Simulation summary

| Compound | System | Method | Remark | Result |
|---|---|---|---|---|
| rhombohedral-stacked WSe$_{2}$ bilayer in the AbA BcB configuration | under a vertical pressure of 1 GPa, sites lettered from the bottom, anions in capitals | HSE06 on r²SCAN+rVV10 geometries | not checked against measurements | valence band maximum at the Γ point with respect to the top-surface vacuum level -5.360 eV; projected weight of the highest-energy valence band state on layer 1 from the bottom 47 %; projected weight of the highest-energy valence band state on layer 2 from the bottom 53 %; conduction band edge at K with respect to the vacuum level above the slab -3.533 eV; CBM weight on layer 1 from the bottom 100 %; CBM weight on layer 2 from the bottom 0.00 % |
| 5-layer stack of WS2 in AbA CaC AbA CaC AcA stacking | sites lettered from the bottom, anions in capitals | rev-vdW-DF2 with spin-orbit coupling | not checked against measurements | valence band maximum at the Γ point with respect to the top-surface vacuum level -5.324 eV; projected weight of the highest-energy valence band state on layer 1 from the bottom 6 %; projected weight of the highest-energy valence band state on layer 2 from the bottom 27 %; projected weight of the highest-energy valence band state on layer 3 from the bottom 42 %; projected weight of the highest-energy valence band state on layer 4 from the bottom 22 %; projected weight of the highest-energy valence band state on layer 5 from the bottom 4 % |
| 3-layer stack of BN in Ab Bc Ab stacking | sites lettered from the bottom, anions in capitals | rev-vdW-DF2 | not checked against measurements | VBM energy with the top-side vacuum level set to zero -6.030 eV; conduction band edge with respect to the vacuum level above the slab -1.685 eV |
| a stack of WSe2, MoSe2 and WSe2 (bottom to top) in AbA CaC AbA stacking | sites lettered from the bottom, anions in capitals, strained to a common lattice | DFT-LDA | not checked against measurements | VBM energy with the top-side vacuum level set to zero -5.198 eV; conduction band edge with respect to the vacuum level above the slab -4.186 eV |
| rhombohedral-stacked MoS$_{2}$ bilayer in the AbA BcB configuration | at +1% biaxial strain, sites lettered from the bottom, anions in capitals | rev-vdW-DF2 | not checked against measurements | VBM energy with the top-side vacuum level set to zero -5.672 eV; conduction band edge with respect to the vacuum level above the slab -4.635 eV |
| single-layer SnSe$_{2}$ stacked on single-layer GaSe in the parallel AbbA CaB arrangement | sites lettered from the bottom, anions in capitals, strained to a common lattice | DFT-LDA | not checked against measurements | VBM energy with the top-side vacuum level set to zero -5.791 eV; conduction band edge with respect to the vacuum level above the slab -5.432 eV |
| α-In$_{2}$Se$_{3}$ homobilayer in the AbBcA BaCcB configuration with both tetrahedrally coordinated sides at the outer surfaces | at -1% biaxial strain, sites lettered from the bottom, anions in capitals | r²SCAN+rVV10 | not checked against measurements; a layer's own planes slip at some shifts, so it may keep its form only by symmetry | E$_{VBM}$ − E$_{vac}$(top) at 0.30 of the way from Γ to M -5.212 eV; projected weight of the highest-energy valence band state on layer 1 from the bottom 56 %; projected weight of the highest-energy valence band state on layer 2 from the bottom 44 %; E$_{CBM}$ at Γ w.r.t. the vacuum above the top surface -4.162 eV; CBM weight on layer 1 from the bottom 49 %; CBM weight on layer 2 from the bottom 51 % |
| monolayer WS2 on a polar monolayer of α-In2Se3-type Ga2S3 | 2×2 on √3×√3 cells, rotated by 30°, the polar layer strained to fit, the polar layer's dipole towards WS2, which lies on its fourfold side | HSE06 on r²SCAN+rVV10 geometries | not checked against measurements | valence band maximum relative to the vacuum above (at 0.50 of the way from Γ to K in the supercell's folded zone) -6.052 eV; projected weight of the highest-energy valence band state on layer 1 from the bottom 100 %; projected weight of the highest-energy valence band state on layer 2 from the bottom 0.00 %; conduction band minimum relative to the vacuum above (at K in the supercell's folded zone) -3.797 eV; CBM weight on layer 1 from the bottom 0.00 %; CBM weight on layer 2 from the bottom 100 % |
| antiparallel SnS$_{2}$/H-MoTe$_{2}$ heterobilayer with AbA BaC stacking (SnS$_{2}$ on top) | sites lettered from the bottom, anions in capitals, strained to a common lattice | rev-vdW-DF2 | not checked against measurements; rough, as the gap is nearly or fully closed | VBM energy with the top-side vacuum level set to zero -5.419 eV; conduction band edge with respect to the vacuum level above the slab -5.340 eV |
| PtS$_{2}$ monolayer on a polar single-layer CuInP$_{2}$S$_{6}$ substrate | √3×√3 on 1×1 cells, rotated by 30°, the polar layer strained to fit, the polar layer's dipole towards PtS2, which lies on its side with the Cu | rev-vdW-DF2 | not checked against measurements | VBM energy with the top-side vacuum level set to zero -6.062 eV; conduction band edge with respect to the vacuum level above the slab -4.793 eV |
| parallel bilayer of ZrS2 on H-MoTe2 in AbA BcA stacking | sites lettered from the bottom, anions in capitals, strained to a common lattice | HSE06 on r²SCAN+rVV10 geometries | not checked against measurements | valence band maximum at the K point with respect to the top-surface vacuum level -5.388 eV; projected weight of the highest-energy valence band state on layer 1 from the bottom 100 %; projected weight of the highest-energy valence band state on layer 2 from the bottom 0.00 %; CBM energy at the M point referenced to the top-surface vacuum level -5.221 eV; CBM weight on layer 1 from the bottom 2 %; CBM weight on layer 2 from the bottom 98 % |
| stack of α-In2Se3-type Ga2Se3 (fourfold side up), α-In2Se3-type Ga2Se3 (fourfold side up) and α-In2Se3-type Ga2Se3 (fourfold side down) (bottom to top) in AcBbA BaCcB CaAbC stacking | sites lettered from the bottom, anions in capitals | HSE06 on r²SCAN+rVV10 geometries | not checked against measurements | E$_{VBM}$ − E$_{vac}$(top) at 0.32 of the way from Γ to M -5.344 eV; projected weight of the highest-energy valence band state on layer 1 from the bottom 100 %; projected weight of the highest-energy valence band state on layer 2 from the bottom 0.00 %; projected weight of the highest-energy valence band state on layer 3 from the bottom 0.00 %; E$_{CBM}$ at Γ w.r.t. the vacuum above the top surface -4.951 eV; CBM weight on layer 1 from the bottom 2 % |
| Ga$_{2}$S$_{3}$/Ga$_{2}$S$_{3}$ bilayer with α-In$_{2}$Se$_{3}$-type layers, octahedral sides outward and stacking sequence AcBbA BcCaB | sites lettered from the bottom, anions in capitals | rev-vdW-DF2 | not checked against measurements | VBM energy with the top-side vacuum level set to zero -6.958 eV; conduction band edge with respect to the vacuum level above the slab -5.463 eV |
| monolayer SnS in the SnS-type structure | at -4% biaxial strain, relaxed from a polar start | r²SCAN | not checked against measurements | VBM energy with the top-side vacuum level set to zero -4.754 eV; conduction band edge with respect to the vacuum level above the slab -3.170 eV |
| a 5-layer stack of GaS in AbbA BccB AbbA BccB AbbA stacking | sites lettered from the bottom, anions in capitals | rev-vdW-DF2 with spin-orbit coupling | not checked against measurements | valence band edge vs. the vacuum level above the top surface (at 0.07 of the way along Γ→K) -5.862 eV; projected weight of the highest-energy valence band state on layer 1 from the bottom 8 %; projected weight of the highest-energy valence band state on layer 2 from the bottom 25 %; projected weight of the highest-energy valence band state on layer 3 from the bottom 33 %; projected weight of the highest-energy valence band state on layer 4 from the bottom 25 %; projected weight of the highest-energy valence band state on layer 5 from the bottom 8 % |
| monolayer GaS on a polar monolayer of α-In2Se3-type Ga2S3 | 1×1 on 1×1 cells, the polar layer strained to fit, the polar layer's dipole away from GaS, which lies on its sixfold side | optB86b-vdW | not checked against measurements | VBM energy with the top-side vacuum level set to zero -6.307 eV; conduction band edge with respect to the vacuum level above the slab -5.082 eV |